DFT results

Zn$_{4}$AuZr (P6/mmm), +1.6% biaxial strain in the (11-20) plane
functional: PBEsol
lowest zone-center optical phonon frequency (negative if imaginary): 64.76 cm⁻¹

CaYC4 (Cmmm), +1% uniaxial strain along [001]
functional: r2SCAN
mean atomic volume: 14.7 Å³/atom

CaO2 (Pa-3)
functional: LDA
calculated band gap: 3.52 eV

Ir$_{4}$As$_{4}$Te$_{3}$Se (R3)
functional: TPSS
remark: doubtful
m$_{e}$*: 0.38 m₀

L10 PtV, +1% uniaxial strain along [001]
functional: HSE06
density of states within about 0.2 eV of the Fermi energy: 0.419 states/eV per atom
average Fermi velocity: 7.074 10⁵ m/s
energy difference ΔE with respect to the unstrained lattice: 1.404 meV per atom
axial stress under uniaxial loading (tensile positive): 3.775 GPa

InPd (R$\bar{3}$m)
functional: r2SCAN
density of states within about 0.4 eV of the Fermi energy: 0.325 states/eV per atom

Cu2HgSnS4 (I-42m), +1.5% biaxial strain in the (001) plane
functional: LDA
lowest zone-center optical phonon frequency (negative if imaginary): 44.10 cm⁻¹

AuMgSrSiGe (C222$_{1}$)
functional: PBEsol
calculated band gap: 0.00 eV

CsLiSnBr4Cl2 (C2)
functional: r2SCAN
mean atomic volume: 36.0 Å³/atom

Mn$_{2}$V$_{3}$TaTi$_{4}$ (Amm2)
functional: HSE06
formation energy from the elements: 0.25 eV/atom

Co$_{2}$CaSi$_{2}$ (I4/mmm)
functional: r2SCAN
D$_{calc}$: 4.814 g/cc
mean nearest-neighbor separation: 2.406 Å
mean bond length at the Co site for 4-fold coordination: 2.249 Å

RhAgCs$_{2}$F$_{6}$ (Fm$\bar{3}$m), on the lattice of Cs2KRhF6
functional: PBEsol+DMFT
max. long-lived d moment (PM state): 0.018 μ_B
largest instantaneous d-shell magnetic moment: 0.806 μ_B

MnCo (Pmma), at 4 GPa
functional: LDA (VWN)
density of states within about 0.2 eV of the Fermi energy: 0.967 states/eV per atom
average Fermi velocity: 2.844 10⁵ m/s

AuPtCa$_{2}$ (P4/mmm)
functional: HSE06
lowest zone-center optical phonon frequency (negative if imaginary): 56.66 cm⁻¹

SnRh$_{6}$Mo (P4/mmm)
functional: r2SCAN
mean atomic volume: 14.5 Å³/atom

Sr2ZnSi3 (Cm)
functional: PBEsol
aggregate compressional wave velocity V$_{P}$: 4.921 km s⁻¹
aggregate shear-wave velocity V$_{S}$: 2.966 km s⁻¹
θ$_{D}$ from elastic constants: 350.2 K